{"formula": "Mo_Al near the a-Al₂O₃/monolayer MoS₂ interface", "case": "4-coordinated site (all O) in amorphous Al₂O₃, 2.0 Å away from interface 1", "xc": "HSE06+D3(BJ)", "remark": "one site in one model; shallow levels aren't counted; includes a wider rearrangement of the stack; the defect moves or rebonds away from this site", "stable charge with the Fermi level at the VBM of monolayer MoS2 [e]": 3, "stable charge with the Fermi level at the CBM of monolayer MoS2 [e]": 1}
{"formula": "near-interface S vacancy complexed with 2 H atoms at a-HfO₂/monolayer MoS₂", "case": "1.5 Å from interface 1, on the MoS₂ monolayer side", "xc": "HISS", "remark": "one site in one model; shallow levels aren't counted; the passivant doesn't stay bonded at the defect; its depth differs with its charge; a broken-symmetry spin state", "stable charge with the Fermi level at the VBM of monolayer MoS2 [e]": 3, "stable charge with the Fermi level at the CBM of monolayer MoS2 [e]": 0.00}
{"formula": "vacant O site near the amorphous SiO₂/monolayer MoS₂ interface", "case": "2-coordinated site (all Si) in amorphous SiO₂, 3.5 Å away from interface 2", "xc": "TASK", "remark": "one site in one model; shallow levels aren't counted; includes a wider rearrangement of the stack", "stable charge with the Fermi level at the VBM of monolayer MoS2 [e]": 2, "stable charge with the Fermi level at the CBM of monolayer MoS2 [e]": 0.00}